Crystal	Symmetry	Case	Functional	Remark	Result
Y2Au2In	P4/mbm	neutral yttrium self-interstitial, 30-atom cell	r2SCAN+SOC	-	density of states within about 0.4 eV of the Fermi level 0.505 states/eV per atom
Mg4IrRhSn2	P-6m2	-	r2SCAN+rVV10	-	density of states within about 0.4 eV of the Fermi level 0.378 states/eV per atom
TaW3N4	Pmm2	-	HSE03	-	density of states within about 0.4 eV of the Fermi level 0.389 states/eV per atom
Pd5AuIn6	P2/m	-	DFT-HSE06	-	density of states within about 0.4 eV of the Fermi level 0.235 states/eV per atom
SrY2Ag2Al7	R-3m	cadmium at the aluminum position (7-fold site), 1 in 28	DFT-r2SCAN	-	density of states within about 0.4 eV of the Fermi level 0.384 states/eV per atom
Au3Ag7In2	P2/m	tin at the indium position, 1 in 4	r2SCAN-L	-	density of states within about 0.4 eV of the Fermi level 0.316 states/eV per atom
ZrTa4Nb3N8	P3m1	-	MS2	doubtful	density of states within about 0.4 eV of the Fermi level 0.243 states/eV per atom
AgGa2Se4	I-4	cadmium at the gallium position (site 2 of 2), 1 in 10	TM	-	density of states within about 0.4 eV of the Fermi level 0.649 states/eV per atom
NbAu2	P6/mmm	Bi substituting for Nb, 1 in 9	MVS	-	density of states within about 0.4 eV of the Fermi level 0.474 states/eV per atom
Sr2Ca2MgIn3	R3m	-	HSE12s+SOC	-	density of states within about 0.4 eV of the Fermi level 0.465 states/eV per atom; energy of mixing from Sr4MgIn3 and Ca4MgIn3 in the R-3m structure 4.231 meV/atom
Cu3AsSe4	I-42m	sodium at the copper position (site 2 of 2), 1 in 15	DFT-PBEsol	-	density of states within about 0.4 eV of the Fermi level 0.410 states/eV per atom
gamma-TiAl	P4/mmm	Ru substituting for Ti, 1 in 16	vdW-DF2	-	density of states within about 0.4 eV of the Fermi level 0.874 states/eV per atom
Pd5Se8	I-4m2	neutral Pd vacancy (6-fold site), 26-atom cell	rev-vdW-DF2	-	density of states within about 0.4 eV of the Fermi level 0.504 states/eV per atom
CsCl-type RuSi	Pm-3m	Nb substituting for Si, 1 in 16	DFT-r2SCAN	-	density of states within about 0.4 eV of the Fermi level 0.220 states/eV per atom
Ti2Mo2Ru	I4/mmm	-	DFT-HSE06	-	density of states within about 0.4 eV of the Fermi level 0.429 states/eV per atom
Hf3Ti5Si8	Pm	-	DFT-r2SCAN	-	density of states within about 0.4 eV of the Fermi level 0.341 states/eV per atom
RhCo4	P-6m2	Fe substituting for Co (site 1 of 5), 12.5% Fe	DFT-r2SCAN	-	density of states within about 0.4 eV of the Fermi level 0.908 states/eV per atom; spin polarisation near the Fermi level -60.12 %; net spin moment of the cell 16.63 μB; largest spin moment on one atom 2.798 μB
YScInAl	P4mm	-	DFT-r2SCAN	-	density of states within about 0.4 eV of the Fermi level 0.561 states/eV per atom
Mn3TeO8	P2	neutral O vacancy (site 4 of 4), 24-atom cell	DFT-r2SCAN	doubtful: the cell's symmetry or starting geometry may have kept it from a lower structure	density of states within about 0.4 eV of the Fermi level 0.188 states/eV per atom; spin polarisation near the Fermi level 66.34 %; net spin moment of the cell 20.01 μB; largest spin moment on one atom 3.445 μB
Sc3Rh2In3	P-62m	iridium at the rhodium position, 1 in 6	MS-PBEl	-	density of states within about 0.4 eV of the Fermi level 0.591 states/eV per atom
Mg7Sb	P-6m2	cadmium at the magnesium position (site 2 of 3), 1 in 42	DFT-PBEsol	-	density of states within about 0.4 eV of the Fermi level 0.398 states/eV per atom
Zr3N2	R-3c	neutral boron at an interstitial site, 30-atom cell	DFT-r2SCAN	-	density of states within about 0.4 eV of the Fermi level 0.405 states/eV per atom
Ni3Sb	Pm-3n	lead at the antimony position, 1 in 8	r2SCAN-L	-	density of states within about 0.4 eV of the Fermi level 1.224 states/eV per atom
Hf2AgS4	Fd-3m	gold at the silver position, 12.5% Au	optB88-vdW	-	density of states within about 0.4 eV of the Fermi level 0.366 states/eV per atom
Y3IrO7	Cmcm	-	DFT-PBEsol	-	density of states within about 0.4 eV of the Fermi level 0.393 states/eV per atom; spin polarisation near the Fermi level -31.87 %; largest spin moment on one atom 0.796 μB
CaRuPd2Ga4	R-3m	-	rev-vdW-DF2	-	density of states within about 0.4 eV of the Fermi level 0.412 states/eV per atom
Ta4Al5	I4/mmm	neutral aluminum monovacancy (next to 8 Al and 4 Ta), 27-atom cell	DFT-PBEsol	-	density of states within about 0.4 eV of the Fermi level 0.430 states/eV per atom
ZrTiN2	P-3m1	-	mBEEF	-	density of states within about 0.4 eV of the Fermi level 0.368 states/eV per atom
Zr4PN2	Cmcm	-	DFT-PBEsol	-	density of states within about 0.4 eV of the Fermi level 0.448 states/eV per atom
Pd3In	Pm-3m	arsenic at the indium position, 1 in 8	AM05	-	density of states within about 0.4 eV of the Fermi level 0.747 states/eV per atom
Ti4SiN2	Cmcm	neutral nitrogen self-interstitial, 42-atom cell	vdW-DF-cx	-	density of states within about 0.4 eV of the Fermi level 0.495 states/eV per atom
rock-salt InP	Fm-3m	-	DFT-HSE06	-	density of states within about 0.4 eV of the Fermi level 0.392 states/eV per atom